Computed values

epsilon-Ti2N [P42/mnm], neutral H interstitial, 24-atom cell, Ti-rich
functional: LDA
remark: doubtful: it includes the strain energy of another functional's geometry
ΔE_f: -0.88 eV

infinite-layer CuCaO₂, W incorporated on the Ca sublattice, 12.5% W doping
functional: r²SCAN
density of electronic states g(E) within roughly 0.4 eV on either side of the Fermi level: 0.303 states/eV per atom

Sn₂Sc₆O (0001) surface [P3̄m1, No. 164], 10.2 Å thick layer
functional: r2SCAN+D3(BJ)-ATM
density of electronic states g(E) within roughly 0.2 eV on either side of the Fermi level: 1.202 states/eV per atom

Ga₂Pt₃Sr [P6/mmm, No. 191], neutral H at an interstitial site, 36-atom host supercell
functional: HSE06
density of electronic states g(E) within roughly 0.4 eV on either side of the Fermi level: 0.229 states/eV per atom

RhPdZnAl [P4mm], (110) surface, 8.5 Å film
functional: PET-MAD-S 1.6 (machine-learned potential)
specific surface energy: 1.67 J m⁻²

CdK₄Br₆ [R3̄c, No. 167], neutral Cu at an interstitial site, 44-atom host supercell
functional: r2SCAN+D3(BJ)-ATM
total spin magnetic moment of the cell: 1 Bohr magnetons
max. atomic spin moment m_s: 0.406 Bohr magnetons

MoTaSi (101̄0) surface [P6̄2m, No. 189], 11.9 Å thick layer
functional: PBEsol
work function φ: 4.54 eV

AlNi₂Ti₂ [P4/mbm, No. 127], Cu incorporated on the Ni sublattice, 1-in-12 replacement
functional: r2SCAN+rVV10
density of electronic states g(E) within roughly 0.4 eV on either side of the Fermi level: 0.617 states/eV per atom